DFT results

| Crystal | System | Functional | Remark | Result |
|---|---|---|---|---|
| gaseous WH2F2 | name: difluorodihydridotungsten | ωB97M-V//ωB97X-D3(BJ) | not checked against measurements; a ground state's spin is unsure | vertical ionization energy 8.85 eV; adiabatic ionization energy 8.32 eV; VEA 0.75 eV; adiabatic electron affinity (EA_a) 0.92 eV; vertical photodetachment energy of the anion 1.95 eV |
| gaseous Ir(CO)(NO) | name: carbonyl(nitrosyl)iridium | B2GP-PLYP-D3(BJ)//ωB97X-D3(BJ) | not checked against measurements; the double hybrid and the other functionals disagree; spin-contaminated | vertical ionization energy 9.65 eV; adiabatic ionization energy 9.52 eV |
| gaseous VBr | name: vanadium monobromide | B2GP-PLYP-D3(BJ)//ωB97X-D3(BJ) | not checked against measurements; not a one-electron transition, so may not be a spectrum's first strong band | vertical ionization energy 7.38 eV |
| gaseous Mo(NtBu)2(OH) | name: bis(tert-butylimido)(hydroxo)molybdenum | r²SCAN-D4//ωB97X-D3(BJ) | not checked against measurements | vertical ionization energy 7.36 eV; adiabatic ionization energy 6.86 eV; VEA 0.93 eV; adiabatic electron affinity (EA_a) 1.15 eV; vertical photodetachment energy of the anion 1.15 eV |